We ran DFT (r2SCAN) on B on the Si site at the (113) twin boundary in C54 TiSi2 (one solute atom per 0.72 nm², substituted for Si lying 1.1 Å from the boundary plane, a and c taken as the shortest and longest axes) (remark: not checked against measurements; the solute relaxes over 1 Å off that site) and found that its segregation energy from a substitutional site in bulk TiSi2 (negative if bound) is -1.74 eV.
We ran CCSD(T)//ωB97X-D3(BJ) on the gas-phase dissociative ionization e⁻ + CdCl → Cd⁺ + Cl + 2 e⁻ (remark: not checked against measurements) and found that its thermochemical threshold energy at 0 K is 10.76 eV.
We ran B2GP-PLYP-D3(BJ)//ωB97X-D3(BJ) on the gas-phase ion-pair formation e⁻ + Sn(iPr)(NMe2)3 → Sn(NMe2)3⁻ + iPr⁺ + e⁻ (remark: not checked against measurements) and found that its thermochemical threshold energy at 0 K is 7.44 eV.
When the etch step (*Si)GeH2(OH) → *Si(OH) + GeH2(g) (GeH2 leaving) on Si(111), with one H on each top Si atom (1.15 nm² cell) is calculated with r²SCAN+rVV10, the zero-point correction to the reaction energy (to the separated products) is -0.14 eV.
When vapor-phase H2O addition to WOF4 producing W(OH)2F4 is calculated with ωB97M-V//ωB97X-D3(BJ) (ωB97X-V for some structures) (remark: not checked against measurements), the activation enthalpy at 298 K (from separated reactants, singlet path) is 66.7 kJ/mol.
When one Sn atom on suspended single-layer 1T-SnS2 with a closest-spaced pair of V_S, one per face is calculated with HSE06+rVV10 on r²SCAN+rVV10 geometries (remark: not checked against measurements; a trap on the path costs more to leave), the barrier to pass through the sheet from where it lands is 1.44 eV.
When the reaction CH2NH2* → CHNH2* + H* on Al-terminated Al3Ta(110) is calculated with RPBE//rev-vdW-DF2, the activation barrier from the adsorbed reactant is 1.77 eV.
When the reaction Mo(PhEt)2 → C16H19Mo* + H* (by C-H scission; Mo(PhEt)2 = bis(ethylbenzene)molybdenum) at a full inhibitor layer of pyridine (bound by pyridine → C5H4N* + ½ H2; 4.6 per nm²) on clean Mo(110) (1.54 nm² supercell) is calculated with optB88-vdW//r²SCAN+rVV10 (remark: not checked against measurements), the activation barrier (from the adsorbed state) is 2.11 eV.
When one Pd atom on free-standing pristine monolayer 1H-WSe2, at 2% biaxial tension (where it lands, in a periodic sheet of 81 atoms) is calculated with HSE06+rVV10 on r²SCAN+rVV10 geometries, the highest filled level relative to the vacuum (on the atom's side) is -5.55 eV and the lowest empty level relative to the vacuum (on the atom's side) is -3.77 eV.
We ran r²SCAN-D4//ωB97X-D3(BJ) on dissociative ionization of gaseous ZnCl(NC4H8) to ZnCl⁺ + NC4H8 + 2e⁻ by electron impact (ligand: pyrrolidino) (remark: not checked against measurements) and found that its thermochemical threshold energy at 0 K is 11.70 eV.
When an O atom (bonded to 1 In and 3 Zn; 3.49 Å from the defect) at an O vacancy holding one H (charge +1; as H on metal; the missing O was bonded to 3 In and 1 Zn; nearest metals In at 2.0 Å, In at 2.4 Å, In at 2.5 Å, Zn at 2.9 Å and In at 3.4 Å) in amorphous In-Ga-Zn oxide (In:Ga:Zn = 5:1:3) is calculated with LAK on r²SCAN geometries (remark: such values missed their lab check; a learned potential made the glass; the structure isn't a minimum in HSE06), the quadrupole coupling C_Q of ¹⁷O is 2.92 MHz.
When the H2O + Cl → HCl + OH reaction with all species adsorbed on W(110) is calculated with harmonic transition-state theory on rev-vdW-DF2 (remark: this method missed its lab check on barriers), the log10 of the forward rate constant in s⁻¹ (200 °C, per site at unit coverages) is -1.1, the log10 of the forward rate constant in s⁻¹ (300 °C, per site at unit coverages) is 1.5, the log10 of the forward rate constant in s⁻¹ (400 °C, per site at unit coverages) is 3.3 and the log10 of the backward rate constant in s⁻¹ (300 °C, per site at unit coverages) is 9.4.